Within TPSS, ZrFe6Si5Ge [No. 187] (remark: not the ground state; doubtful: it includes the strain energy of another functional's geometry) is found to have an energy of mixing from ZrFe6Ge6 and ZrFe6Si6 in the P6/mmm structure of 6.977 meV/atom.

Within LDA, ZrFe6SiGe5 [No. 187] (remark: doubtful: it includes the strain energy of another functional's geometry) is found to have an energy of mixing from ZrFe6Ge6 and ZrFe6Si6 in the P6/mmm structure of -7.803 meV/atom.

ZrFe6Si3Ge3 [No. 156] was studied in LDA (remark: not the ground state; doubtful: it includes the strain energy of another functional's geometry), where its energy of mixing from ZrFe6Ge6 and ZrFe6Si6 in the P6/mmm structure equals 11.65 meV/atom.